Simulation summary

We ran optB88-vdW//rev-vdW-DF2 on Ru(CO)5 adsorbed on Ru(0001) precovered with 10.1 O per nm² (1.59 nm² cell) (remark: the same calculation in rev-vdW-DF2 missed its lab check on clean surfaces; an adsorbed state may be short-lived; a ligand is bound by another atom than usual; it may split as it lands) and found that its shift in adsorption energy vs. the clean surface (positive if weaker) is 2.15 eV. When MoCp2Cl2 adsorbed on Mo(110) precovered with 14.3 Zn per nm² (1.75 nm² cell) is calculated with optB88-vdW//rev-vdW-DF2 (remark: the same calculation in rev-vdW-DF2 missed its lab check on clean surfaces; an adsorbed state may be short-lived; it may split as it lands; the clean surface was searched harder than the layer; it binds differently on the clean surface), the shift in adsorption energy vs. the clean surface (positive if weaker) is 1.72 eV.